Calculated properties

crystal	symmetry	case	functional	fundamental gap from Hubbard-corrected PBEsol (PBEsol+U+V) [eV]
calcium cobalt iron oxide Ca2Co3Fe2O10	C2	element: Fe	PBEsol+U+V (U and V by linear response)	1.75
spinel Li2MnCl4	-	element: Mn	PBEsol+U+V (U and V by linear response)	4.64